Calculated properties

| Compound | System | Method | Onsite force constant Φii of the antimony atom along any direction [eV/Å²] |
|---|---|---|---|
| sphalerite ZnSe | antimony replacing zinc, charge +1 | r2SCAN meta-GGA | 7.6 |